Relaxed structures from a DFT study of Ar on Al's site at the 1/2⟨110⟩ 60° dislocation in Al (Fm-3m)

They can include metastable forms and reference structures, such as a clean host or a free molecule. Learned potentials proposed many of the starting structures, and made any amorphous part.

The defect in the dipole's cell (Al629Ar), relaxed in PBEsol with the first 429 atoms held:
630
Lattice="43.3893 0 -0.7098 1.2841 27.7781 0.7352 0 0 8.5178" pbc="T T T"
Al 25.912 0.876 -0.267
Al 20.826 1.059 -0.305
Al 22.583 3.271 -0.233
Al 24.313 5.518 -0.17
Al 21.109 7.94 -0.125
Al 22.811 10.21 -0.08
Al 24.48 12.485 -0.044
Al 26.127 14.764 -0.018
Al 29.335 19.42 0.063
Al 27.115 21.808 0.186
Al 3.698 10.674 0.251
Al 32.484 21.824 0.323
Al 28.861 24.051 0.342
Al 23.665 24.211 0.286
Al 25.457 26.413 0.371
Al 30.59 26.328 0.469
Al 34.118 24.101 0.629
Al 2.873 1.386 0.794
Al 4.491 3.717 0.83
Al 37.713 21.954 0.808
Al 39.265 24.295 0.781
Al 44.328 24.488 0.819
Al 41.233 19.77 0.943
Al 42.745 22.14 0.854
Al 8.019 1.49 0.991
Al 23.372 0.953 1.127
Al 18.273 1.177 1.109
Al 13.153 1.408 1.09
Al 9.747 3.768 1.118
Al 6.125 5.994 1.135
Al 36.403 19.545 1.119
Al 25.104 3.194 1.203
Al 20.053 3.373 1.179
Al 14.944 3.61 1.175
Al 21.814 5.596 1.242
Al 16.768 5.804 1.251
Al 11.492 6.012 1.274
Al 23.559 7.853 1.292
Al 18.676 8.045 1.302
Al 13.914 8.303 1.338
Al 9.278 8.399 1.398
Al 20.391 10.314 1.353
Al 15.6 10.571 1.396
Al 22.07 12.585 1.393
Al 17.28 12.84 1.433
Al 23.725 14.857 1.426
Al 31.666 19.453 1.421
Al 10.841 10.766 1.463
Al 12.485 13.056 1.479
Al 18.94 15.113 1.468
Al 14.131 15.335 1.505
Al 9.285 15.421 1.545
Al 25.39 17.122 1.455
Al 20.624 17.385 1.509
Al 15.8 17.611 1.541
Al 27.021 19.411 1.516
Al 2.543 26.828 1.519
Al 4.59 8.361 1.597
Al 6.091 10.733 1.584
Al 7.673 13.087 1.55
Al 4.438 15.35 1.617
Al 1.169 17.57 1.647
Al 6.042 17.709 1.586
Al 10.927 17.733 1.557
Al 22.338 19.655 1.564
Al 2.744 19.945 1.594
Al 17.502 19.881 1.586
Al 12.593 20.028 1.586
Al 7.667 20.05 1.58
Al 29.827 21.796 1.633
Al 24.432 21.901 1.617
Al 19.306 22.127 1.638
Al 4.342 22.299 1.57
Al 14.298 22.302 1.631
Al 9.317 22.37 1.6
Al 5.97 24.639 1.578
Al 7.621 26.969 1.622
Al 2.851 12.971 1.67
Al 26.252 24.1 1.717
Al 21.102 24.333 1.704
Al 16.026 24.549 1.694
Al 10.992 24.67 1.651
Al 12.698 26.944 1.728
Al 28.019 26.343 1.823
Al 22.895 26.523 1.777
Al 17.784 26.762 1.766
Al 31.489 24.067 1.857
Al 35.144 21.873 2.079
Al 36.709 24.197 2.152
Al 41.802 24.394 2.223
Al 5.437 1.463 2.298
Al 43.678 19.864 2.326
Al 40.24 22.048 2.268
Al 7.12 3.751 2.441
Al 42.132 17.473 2.403
Al 38.805 19.665 2.425
Al 20.826 1.059 2.534
Al 15.714 1.298 2.523
Al 10.59 1.477 2.476
Al 25.912 0.876 2.572
Al 22.583 3.271 2.606
Al 17.508 3.488 2.596
Al 12.357 3.721 2.583
Al 24.312 5.518 2.669
Al 19.304 5.694 2.663
Al 14.176 5.92 2.684
Al 8.78 6.023 2.666
Al 21.109 7.94 2.714
Al 16.274 8.166 2.736
Al 34.022 19.457 2.706
Al 11.592 8.408 2.785
Al 22.811 10.21 2.76
Al 17.988 10.436 2.791
Al 13.221 10.698 2.846
Al 24.48 12.485 2.796
Al 19.672 12.708 2.832
Al 26.127 14.764 2.822
Al 27.771 17.053 2.838
Al 6.946 8.365 2.88
Al 8.466 10.761 2.934
Al 14.886 12.964 2.875
Al 10.078 13.096 2.929
Al 21.332 14.981 2.868
Al 16.541 15.235 2.907
Al 11.711 15.399 2.942
Al 23.012 17.25 2.905
Al 18.22 17.507 2.947
Al 29.335 19.42 2.902
Al 5.264 13.044 3.023
Al 6.861 15.402 2.995
Al 3.602 17.651 3.031
Al 8.484 17.739 2.988
Al 13.367 17.689 2.969
Al 24.698 19.518 2.963
Al 19.935 19.776 2.998
Al 5.204 20.01 3.003
Al 15.051 19.967 3.008
Al 10.131 20.057 3.002
Al 27.115 21.808 3.026
Al 1.852 22.226 2.984
Al 6.83 22.35 3.002
Al 11.806 22.353 3.037
Al 3.457 24.572 2.968
Al 8.481 24.676 3.034
Al 5.082 26.911 2.983
Al 3.698 10.674 3.091
Al 2.017 15.271 3.087
Al 21.842 22.017 3.05
Al 16.796 22.224 3.058
Al 23.665 24.211 3.125
Al 18.557 24.448 3.121
Al 13.506 24.626 3.097
Al 10.161 26.978 3.105
Al 32.484 21.824 3.162
Al 28.861 24.051 3.181
Al 25.457 26.413 3.21
Al 20.337 26.644 3.191
Al 15.237 26.868 3.173
Al 30.59 26.328 3.308
Al 34.118 24.101 3.468
Al 2.873 1.386 3.633
Al 37.713 21.954 3.647
Al 39.265 24.295 3.62
Al 4.491 3.717 3.669
Al 42.745 22.14 3.694
Al 44.328 24.488 3.658
Al 8.019 1.49 3.83
Al 41.233 19.77 3.782
Al 18.273 1.177 3.948
Al 13.153 1.408 3.929
Al 23.372 0.953 3.966
Al 25.104 3.194 4.042
Al 20.053 3.373 4.018
Al 14.944 3.61 4.014
Al 9.747 3.768 3.958
Al 6.125 5.994 3.974
Al 36.403 19.545 3.958
Al 21.814 5.596 4.082
Al 16.768 5.804 4.09
Al 11.492 6.012 4.114
Al 23.559 7.853 4.131
Al 18.676 8.045 4.142
Al 13.914 8.303 4.177
Al 9.278 8.399 4.238
Al 20.391 10.314 4.192
Al 15.6 10.571 4.235
Al 22.07 12.585 4.233
Al 10.841 10.766 4.302
Al 17.28 12.84 4.272
Al 12.485 13.056 4.318
Al 23.725 14.857 4.265
Al 18.94 15.113 4.308
Al 14.131 15.335 4.344
Al 25.39 17.122 4.294
Al 20.624 17.385 4.349
Al 31.666 19.453 4.26
Al 4.59 8.361 4.436
Al 6.091 10.733 4.423
Al 7.673 13.087 4.389
Al 9.285 15.421 4.384
Al 15.8 17.611 4.38
Al 6.042 17.709 4.425
Al 10.927 17.733 4.397
Al 27.021 19.411 4.355
Al 22.338 19.655 4.403
Al 2.744 19.945 4.433
Al 17.502 19.881 4.426
Al 12.593 20.028 4.425
Al 7.667 20.05 4.419
Al 4.342 22.299 4.409
Al 9.317 22.37 4.44
Al 5.97 24.639 4.417
Al 2.543 26.828 4.358
Al 2.851 12.971 4.509
Al 4.438 15.35 4.456
Al 1.169 17.57 4.487
Al 29.827 21.796 4.472
Al 24.432 21.901 4.456
Al 19.306 22.127 4.477
Al 14.298 22.302 4.47
Al 21.102 24.333 4.543
Al 16.026 24.549 4.533
Al 10.992 24.67 4.49
Al 7.621 26.969 4.461
Al 26.252 24.1 4.556
Al 22.895 26.523 4.617
Al 17.784 26.762 4.605
Al 12.698 26.944 4.567
Al 31.489 24.067 4.696
Al 28.019 26.343 4.662
Al 35.144 21.873 4.918
Al 36.709 24.197 4.991
Al 5.437 1.463 5.137
Al 40.24 22.048 5.107
Al 41.802 24.394 5.062
Al 42.132 17.473 5.243
Al 43.678 19.864 5.165
Al 10.59 1.477 5.316
Al 7.12 3.751 5.281
Al 38.805 19.665 5.265
Al 25.912 0.876 5.411
Al 20.826 1.059 5.374
Al 15.714 1.298 5.362
Al 22.583 3.271 5.445
Al 17.508 3.488 5.436
Al 12.357 3.721 5.422
Al 24.312 5.518 5.508
Al 19.304 5.694 5.502
Al 14.176 5.92 5.523
Al 8.78 6.023 5.506
Al 34.022 19.457 5.545
Al 21.109 7.94 5.553
Al 16.274 8.166 5.576
Al 11.592 8.408 5.624
Al 22.811 10.21 5.599
Al 17.988 10.436 5.63
Al 24.48 12.485 5.635
Al 6.946 8.365 5.72
Al 13.221 10.698 5.685
Al 19.672 12.708 5.671
Al 14.886 12.964 5.714
Al 26.127 14.764 5.661
Al 21.332 14.981 5.707
Al 16.541 15.235 5.746
Al 27.771 17.053 5.677
Al 23.012 17.25 5.744
Al 29.335 19.42 5.742
Al 8.466 10.761 5.773
Al 10.078 13.096 5.768
Al 6.861 15.402 5.835
Al 11.711 15.399 5.781
Al 18.22 17.507 5.787
Al 8.484 17.739 5.827
Al 13.367 17.689 5.809
Al 24.698 19.518 5.802
Al 19.935 19.776 5.837
Al 5.204 20.01 5.842
Al 15.051 19.967 5.847
Al 10.131 20.057 5.841
Al 1.852 22.226 5.823
Al 6.83 22.35 5.841
Al 3.457 24.572 5.807
Al 5.082 26.911 5.823
Al 3.698 10.674 5.93
Al 5.264 13.044 5.863
Al 2.017 15.271 5.926
Al 3.602 17.651 5.871
Al 27.115 21.808 5.865
Al 21.842 22.017 5.889
Al 16.796 22.224 5.897
Al 11.806 22.353 5.877
Al 13.506 24.626 5.936
Al 8.481 24.676 5.873
Al 10.161 26.978 5.945
Al 32.484 21.824 6.002
Al 28.861 24.051 6.02
Al 23.665 24.211 5.965
Al 18.557 24.448 5.96
Al 25.457 26.413 6.049
Al 20.337 26.644 6.031
Al 15.237 26.868 6.012
Al 30.59 26.328 6.147
Al 34.118 24.101 6.307
Al 2.873 1.386 6.472
Al 4.491 3.717 6.508
Al 37.713 21.954 6.486
Al 42.745 22.14 6.533
Al 39.265 24.295 6.459
Al 44.328 24.488 6.497
Al 41.233 19.77 6.622
Al 8.019 1.49 6.669
Al 23.372 0.953 6.806
Al 18.273 1.177 6.787
Al 13.153 1.408 6.769
Al 9.747 3.768 6.797
Al 6.125 5.994 6.814
Al 36.403 19.545 6.797
Al 25.104 3.194 6.882
Al 20.053 3.373 6.858
Al 14.944 3.61 6.853
Al 21.814 5.596 6.921
Al 16.768 5.804 6.929
Al 11.493 6.012 6.953
Al 23.559 7.853 6.971
Al 18.676 8.045 6.981
Al 13.914 8.303 7.016
Al 20.391 10.314 7.032
Al 9.278 8.399 7.077
Al 15.6 10.571 7.074
Al 10.841 10.766 7.142
Al 22.07 12.585 7.072
Al 17.28 12.84 7.112
Al 23.725 14.857 7.105
Al 18.94 15.113 7.147
Al 25.39 17.122 7.134
Al 31.666 19.453 7.1
Al 7.673 13.087 7.228
Al 12.485 13.056 7.157
Al 14.131 15.335 7.183
Al 9.285 15.421 7.223
Al 20.624 17.385 7.188
Al 15.8 17.611 7.219
Al 10.927 17.733 7.236
Al 27.021 19.411 7.194
Al 22.338 19.655 7.243
Al 4.342 22.299 7.248
Al 2.543 26.828 7.197
Al 4.59 8.361 7.275
Al 6.091 10.733 7.262
Al 2.851 12.971 7.348
Al 4.438 15.35 7.295
Al 1.169 17.57 7.326
Al 6.042 17.709 7.265
Al 2.744 19.945 7.273
Al 17.502 19.881 7.265
Al 12.593 20.028 7.264
Al 7.667 20.05 7.258
Al 29.827 21.796 7.312
Al 24.432 21.901 7.295
Al 19.306 22.127 7.316
Al 14.298 22.302 7.31
Al 9.317 22.37 7.279
Al 5.97 24.639 7.256
Al 10.992 24.67 7.33
Al 7.621 26.969 7.301
Al 26.252 24.1 7.396
Al 21.102 24.333 7.382
Al 16.026 24.549 7.372
Al 17.784 26.762 7.445
Al 12.698 26.944 7.406
Al 31.489 24.067 7.536
Al 28.019 26.343 7.502
Al 22.895 26.523 7.456
Al 35.144 21.873 7.758
Al 36.709 24.197 7.831
Al 40.24 22.048 7.947
Al 41.802 24.394 7.901
Al 5.437 1.463 7.977
Al 43.678 19.864 8.005
Al 7.12 3.751 8.12
Al 42.132 17.473 8.082
Al 38.805 19.665 8.104
Al 15.714 1.298 8.202
Al 10.59 1.477 8.155
Al 17.508 3.488 8.275
Al 12.357 3.721 8.262
Al 19.304 5.694 8.341
Al 8.78 6.023 8.345
Al 14.176 5.92 8.362
Al 16.274 8.166 8.415
Al 34.022 19.457 8.385
Al 11.592 8.408 8.464
Al 17.988 10.436 8.47
Al 13.221 10.698 8.524
Al 19.672 12.708 8.511
Al 21.332 14.981 8.546
Al 27.771 17.053 8.516
Al 6.946 8.365 8.559
Al 8.466 10.761 8.613
Al 14.886 12.964 8.553
Al 10.078 13.096 8.607
Al 16.541 15.235 8.586
Al 11.711 15.399 8.621
Al 23.012 17.25 8.583
Al 18.22 17.507 8.626
Al 13.367 17.689 8.648
Al 24.698 19.518 8.641
Al 3.457 24.572 8.647
Al 5.264 13.044 8.702
Al 6.861 15.402 8.674
Al 3.602 17.651 8.71
Al 8.484 17.739 8.667
Al 19.935 19.776 8.677
Al 5.204 20.01 8.681
Al 15.051 19.967 8.687
Al 10.131 20.057 8.68
Al 21.842 22.017 8.728
Al 1.852 22.226 8.663
Al 16.796 22.224 8.737
Al 6.83 22.35 8.681
Al 11.806 22.353 8.716
Al 8.481 24.676 8.713
Al 5.082 26.911 8.662
Al 2.017 15.271 8.766
Al 18.557 24.448 8.8
Al 13.506 24.626 8.776
Al 10.161 26.978 8.784
Al 20.337 26.644 8.87
Al 15.237 26.868 8.852
Al 42.297 10.456 -0.292
Al 39.013 12.648 -0.27
Al 30.987 0.846 -0.16
Al 27.611 3.148 -0.19
Al 40.809 8.046 -0.182
Al 37.434 10.231 -0.22
Al 36.071 0.981 -0.052
Al 32.639 3.177 -0.113
Al 37.692 3.296 -0.054
Al 29.275 5.445 -0.133
Al 34.28 5.53 -0.124
Al 39.302 5.649 -0.09
Al 26.006 7.795 -0.124
Al 30.898 7.767 -0.105
Al 27.673 10.094 -0.099
Al 32.532 10.134 -0.112
Al 29.317 12.404 -0.084
Al 34.159 12.514 -0.142
Al 30.932 14.74 -0.09
Al 41.168 1.178 -0.003
Al 42.751 3.515 -0.029
Al 35.865 7.865 -0.042
Al 2.219 8.271 0.343
Al 0.913 5.859 0.652
Al 35.738 26.429 0.667
Al 40.853 26.621 0.755
Al 42.994 15.173 1.013
Al 39.718 17.367 1.04
Al 41.428 12.764 1.089
Al 38.175 14.958 1.135
Al 28.447 0.84 1.194
Al 43.225 8.151 1.166
Al 39.867 10.35 1.173
Al 36.601 12.55 1.203
Al 34.912 17.157 1.211
Al 33.525 0.9 1.319
Al 30.122 3.136 1.267
Al 35.149 3.246 1.337
Al 26.79 5.465 1.264
Al 31.782 5.463 1.301
Al 36.788 5.557 1.328
Al 41.791 5.763 1.326
Al 28.444 7.765 1.301
Al 33.366 7.814 1.302
Al 38.363 7.944 1.263
Al 25.24 10.134 1.332
Al 30.101 10.086 1.314
Al 34.987 10.205 1.268
Al 31.737 12.439 1.308
Al 33.337 14.807 1.28
Al 38.627 1.059 1.396
Al 40.218 3.401 1.371
Al 26.897 12.424 1.359
Al 28.53 14.726 1.373
Al 30.144 17.062 1.369
Al 1.308 10.572 1.76
Al 33.173 26.353 2.003
Al 1.908 3.619 2.148
Al 38.299 26.521 2.143
Al 0.321 1.284 2.159
Al 3.473 5.943 2.218
Al 43.395 26.727 2.199
Al 43.833 12.87 2.447
Al 42.293 10.455 2.539
Al 40.583 15.067 2.491
Al 37.314 17.253 2.536
Al 27.613 3.146 2.649
Al 35.871 7.882 2.632
Al 40.8 8.047 2.64
Al 39.014 12.653 2.564
Al 35.759 14.862 2.624
Al 30.988 0.845 2.678
Al 32.639 3.178 2.723
Al 29.276 5.444 2.697
Al 39.3 5.65 2.733
Al 26.005 7.796 2.715
Al 30.898 7.767 2.711
Al 27.673 10.094 2.747
Al 32.535 10.136 2.707
Al 37.44 10.241 2.656
Al 34.163 12.509 2.675
Al 32.516 17.096 2.721
Al 36.068 0.977 2.781
Al 41.169 1.179 2.843
Al 37.69 3.291 2.766
Al 42.751 3.515 2.812
Al 34.282 5.533 2.757
Al 29.317 12.404 2.757
Al 30.932 14.74 2.755
Al 2.219 8.27 3.183
Al 0.912 5.859 3.495
Al 35.736 26.427 3.508
Al 40.851 26.622 3.595
Al 41.427 12.77 3.929
Al 42.995 15.177 3.85
Al 39.72 17.372 3.88
Al 28.439 0.835 4.032
Al 43.213 8.148 4.001
Al 39.905 10.369 4.01
Al 36.604 12.6 4.037
Al 38.179 14.965 3.976
Al 34.912 17.151 4.05
Al 30.114 3.127 4.105
Al 31.727 5.44 4.133
Al 26.795 5.467 4.101
Al 36.799 5.492 4.12
Al 28.456 7.767 4.137
Al 33.283 7.792 4.09
Al 38.419 7.964 4.056
Al 34.986 10.28 4.056
Al 31.745 12.424 4.149
Al 33.34 14.796 4.116
Al 33.518 0.893 4.156
Al 38.624 1.067 4.233
Al 35.146 3.201 4.174
Al 40.213 3.415 4.214
Al 41.777 5.76 4.164
Al 25.24 10.133 4.171
Al 30.118 10.085 4.157
Al 26.896 12.426 4.2
Al 28.529 14.726 4.213
Al 30.144 17.061 4.208
Al 1.304 10.569 4.598
Al 33.171 26.347 4.84
Al 0.324 1.285 5
Al 1.91 3.617 4.987
Al 38.298 26.523 4.98
Al 43.395 26.728 5.04
Al 3.47 5.944 5.057
Al 43.832 12.873 5.287
Al 40.589 15.076 5.33
Al 42.306 10.462 5.381
Al 39.024 12.674 5.407
Al 37.316 17.254 5.378
Al 30.974 0.832 5.517
Al 27.612 3.143 5.488
Al 29.261 5.437 5.541
Al 40.817 8.047 5.484
Al 37.505 10.354 5.472
Al 34.163 12.528 5.521
Al 35.76 14.879 5.468
Al 36.068 0.964 5.624
Al 32.611 3.147 5.564
Al 37.692 3.28 5.618
Al 42.743 3.517 5.65
Al 34.173 5.412 5.578
Al 39.233 5.689 5.574
Al 26.01 7.794 5.555
Al 30.881 7.762 5.563
Ar 35.837 7.876 5.562
Al 27.674 10.093 5.583
Al 32.6 10.087 5.555
Al 29.325 12.4 5.596
Al 30.931 14.74 5.592
Al 32.519 17.093 5.559
Al 41.17 1.178 5.678
Al 2.215 8.272 6.021
Al 0.912 5.857 6.331
Al 35.732 26.427 6.344
Al 40.849 26.624 6.433
Al 42.997 15.175 6.692
Al 39.719 17.374 6.722
Al 43.217 8.149 6.845
Al 41.429 12.768 6.769
Al 38.178 14.965 6.816
Al 28.44 0.834 6.874
Al 30.113 3.126 6.946
Al 26.796 5.466 6.944
Al 39.908 10.364 6.859
Al 36.599 12.601 6.889
Al 34.911 17.152 6.892
Al 33.519 0.894 6.997
Al 35.148 3.204 7.019
Al 40.212 3.411 7.046
Al 31.723 5.438 6.985
Al 41.778 5.76 6.999
Al 28.456 7.767 6.982
Al 33.28 7.789 7.034
Al 38.429 7.956 6.984
Al 25.241 10.134 7.01
Al 30.119 10.085 6.989
Al 34.974 10.287 6.998
Al 26.896 12.425 7.037
Al 31.745 12.423 6.981
Al 33.339 14.796 6.959
Al 30.144 17.06 7.046
Al 38.624 1.069 7.077
Al 36.803 5.493 7.056
Al 28.529 14.726 7.05
Al 1.306 10.57 7.44
Al 33.17 26.349 7.681
Al 0.323 1.284 7.838
Al 1.911 3.616 7.826
Al 38.299 26.525 7.822
Al 3.469 5.945 7.896
Al 43.394 26.727 7.877
Al 43.832 12.871 8.125
Al 40.583 15.066 8.17
Al 37.313 17.254 8.215
Al 35.759 14.865 8.312
Al 32.516 17.098 8.398
